## H3PO4 attack on cyclic SiF2O(SiH2O)2 (a molecular model of strained SiO2) in aqueous solution with cleavage of the Si–O bond at SiF2-O, with 3 extra explicit water molecules and 1 M etchant, via an associative route
LC-ωPBE-D3(BJ)/SMD//B3LYP-D4 results
remark: this method missed its lab check
Gibbs energy barrier at 25 °C (largest rise from the reactants or any minimum reached first): 46.5 kJ/mol
log10 of the Eyring rate per bond in s⁻¹ (25 °C, 1 mol/L of etchant): 4.7

## the aqueous cleavage of the Si-O bond of Si(OH)3-OAl(OH)3⁻ (a cluster model of a silicate of Al) by water, 3 further explicit waters, in pure water, an alternative to the lowest path found, associative path
r²SCAN-D4/SMD//B3LYP-D4 results
remark: this method missed its lab check; the metal has fewer neighbors than in many solids, so may react far more easily than its film; the metal may hold too few waters; forms with a further bridge, which can be much lower, were left out
Gibbs energy barrier at 25 °C (largest rise from the reactants or any minimum reached first): 102.9 kJ/mol

## HF2⁻ attack on a SiH(GeH3)(OH)-GeH3 cluster representing SiGe with Si–Ge bond rupture in aqueous medium, 3 added explicit waters, c(etchant) = 1 mol/L, associative path instead of the lowest path located
PBE0-D3(BJ)/SMD//B3LYP-D4 results
remark: this method missed its lab check; ωB97M-V's barriers for Ge and SiGe are far above those from measured etch rates
Gibbs energy barrier at 25 °C (largest rise from the reactants or any minimum reached first): 68.2 kJ/mol

## aqueous-phase Zn–O bond scission by H3PO4 in the Zn(OH)(H2O)2–OIn(OH)2(H2O) cluster model of In-, Ga-, Zn- or Sn-based oxides (IGZO, ITO, etc.), 3 additional explicit waters, etchant concentration 1 mol L⁻¹, via initial coordination of the entering ligand to the metal, not the lowest route located
ωB97M-V/C-PCM//B3LYP-D4 results
remark: this method missed its lab check; the metal has fewer neighbors than in many solids, so may react far more easily than its film; the metal may hold too few waters; ωB97M-V's barriers on metals are below measured ones; forms with a further bridge, which can be much lower, were left out
Gibbs energy barrier at 25 °C (largest rise from the reactants or any minimum reached first): 36.4 kJ/mol

## aqueous cleavage of the Si-O bond of Si(OH)2-O in the ring Si(OH)2O(Si(OH)2O) (a cluster model of strained SiO2) by acid hydrolysis with H3O⁺, 3 added explicit waters, c(etchant) = 1 mol/L, associative path instead of the lowest path located
LC-ωPBE-D3(BJ)/SMD//B3LYP-D4 results
remark: this method missed its lab check; probably too high, as the hydronium must stay beside the bond
Gibbs energy barrier at 25 °C (largest rise from the reactants or any minimum reached first): 58.9 kJ/mol

## H3O⁺-assisted cleavage of the Si–O bond by HF in water for the SiF3-OSiH3 cluster model of SiO2, 3 extra explicit H2O, [preassociated etchant] = 1 M, associative mechanism
ωB97M-V/SMD//B3LYP-D4 results
remark: this method missed its lab check
Gibbs energy barrier at 25 °C (largest rise from the reactants or any minimum reached first): 42.4 kJ/mol
log10 of the Eyring rate per bond in s⁻¹ (25 °C, 1 mol/L of preassociated etchant): 5.4

## the aqueous cleavage of the Si-C bond of Si(OH)3-CH3 (a cluster model of a low-k organosilicate) by OH⁻ with N(CH3)4⁺, 3 further explicit waters, etchant at 1 mol/L, its parts already together, associative path
ωB97M-V/C-PCM//B3LYP-D4 results
remark: this method missed its lab check; B3LYP-D4 and ωB97M-V disagree, so the saddle may be misplaced
Gibbs energy barrier at 25 °C (largest rise from the reactants or any minimum reached first): 121.9 kJ/mol
log10 of the Eyring rate per bond in s⁻¹ (25 °C, 1 mol/L of preassociated etchant): -8.6

## the aqueous cleavage of the Ge-Sn bond of GeF3-SnH3 (a cluster model of GeSn) by F⁻, 3 further explicit waters, etchant at 1 mol/L, an alternative to the lowest path found, associative path
ωB97M-V/C-PCM//B3LYP-D4 results
remark: this method missed its lab check; rough, as a constrained structure stands in for a saddle
Gibbs energy barrier at 25 °C (largest rise from the reactants or any minimum reached first): 116.4 kJ/mol

## the aqueous cleavage of the Si-N bond of Si(NHSiH3)2(OH)-NHSiH3 (a cluster model of silicon nitride) by H2PO4⁻, 3 further explicit waters, etchant at 1 mol/L, associative path
PBE0-D3(BJ)/SMD//B3LYP-D4 results
remark: this method missed its lab check; ωB97M-V's Si-N barriers are far below those from measured etch rates
Gibbs energy barrier at 25 °C (largest rise from the reactants or any minimum reached first): 52.1 kJ/mol
log10 of the Eyring rate per bond in s⁻¹ (25 °C, 1 mol/L of etchant): 3.7

## aqueous cleavage of the Hf-O bond of Hf(OH)3-OZr(OH)3 (a cluster model of doped or mixed HfO2) by H2O2 (keeping its O-O bond), explicit solvation by 3 further H2O, 1 mol dm⁻³ etchant, mechanism in which the metal first coordinates the new ligand
ωB97M-V/C-PCM//B3LYP-D4 results
remark: this method missed its lab check; the metal has fewer neighbors than in many solids, so may react far more easily than its film; the metal may hold too few waters; ωB97M-V's barriers on metals are below measured ones; forms with a further bridge, which can be much lower, were left out
Gibbs energy barrier at 25 °C (largest rise from the reactants or any minimum reached first): 59.8 kJ/mol
log10 of the Eyring rate per bond in s⁻¹ (25 °C, 1 mol/L of etchant): 2.3

## aqueous Si–O scission in a SiF3-OSi(OH)3 cluster used to model SiO2 (H2O as the attacking species, H2PO4⁻ as the assisting anion), with 3 extra explicit solvent waters and 1 molar etchant, a second alternative (associative) to the lowest-lying pathway found
ωB97M-V/C-PCM//B3LYP-D4 results
remark: this method missed its lab check; the vibrations don't confirm a saddle
Gibbs energy barrier at 25 °C (largest rise from the reactants or any minimum reached first): 60.3 kJ/mol

## H3O⁺-mediated Si–N hydrolysis in the SiN_x cluster model Si(NH2)3-NHSiF3 in aqueous acid, with 3 extra explicit water molecules and 1 M etchant, via an associative route
PBE0-D3(BJ)/SMD//B3LYP-D4 results
remark: this method missed its lab check; probably overstates the barrier, as another protonated group would leave first; ωB97M-V's Si-N barriers are far below those from measured etch rates
Gibbs energy barrier at 25 °C (largest rise from the reactants or any minimum reached first): 105.3 kJ/mol
log10 of the Eyring rate per bond in s⁻¹ (25 °C, 1 mol/L of etchant): -5.7

## B–O bond cleavage in B(OH)F-OSi(OH)3 (a borosilicate glass cluster model) by H3PO4 in aqueous solution, 3 added explicit waters, c(etchant) = 1 mol/L, associative path instead of the lowest path located
ωB97M-V/SMD//B3LYP-D4 results
remark: this method missed its lab check
Gibbs energy barrier at 25 °C (largest rise from the reactants or any minimum reached first): 48.8 kJ/mol

## reaction of H3O⁺(aq) with the SiGe model cluster Si(GeH3)(OH)2-GeH3 that hydrolyzes the Si–Ge bond, reactants plus 3 explicit H2O, etchant conc. 1 M, direct non-adduct route
ωB97M-V/C-PCM//B3LYP-D4 results
remark: this method missed its lab check; probably too high, as the hydronium must stay beside the bond; ωB97M-V's barriers for Ge and SiGe are far above those from measured etch rates
Gibbs energy barrier at 25 °C (largest rise from the reactants or any minimum reached first): 150.5 kJ/mol
log10 of the Eyring rate per bond in s⁻¹ (25 °C, 1 mol/L of etchant): -13.6

## HF2⁻ attack on a Si(OH)F2-OSiH3 cluster representing SiO2 with Si–O bond rupture in aqueous medium, no further explicit waters, etchant at 1 mol/L, associative path
ωB97M-V/C-PCM//B3LYP-D4 results
remark: this method missed its lab check; with so few waters the separated reactants lie too high, so the etchant seems too reactive
Gibbs energy barrier at 25 °C (largest rise from the reactants or any minimum reached first): 47.5 kJ/mol
log10 of the Eyring rate per bond in s⁻¹ (25 °C, 1 mol/L of etchant): 4.5

## the aqueous cleavage of the Ge-H bond of Ge(SiH3)2(OH)-H (a cluster model of SiGe) by HF2⁻, 3 further explicit waters, etchant at 1 mol/L, direct path with no adduct
r²SCAN-D4/SMD//B3LYP-D4 results
remark: this method missed its lab check; ωB97M-V's barriers for Ge and SiGe are far above those from measured etch rates
Gibbs energy barrier at 25 °C (largest rise from the reactants or any minimum reached first): 94.1 kJ/mol
log10 of the Eyring rate per bond in s⁻¹ (25 °C, 1 mol/L of etchant): -3.7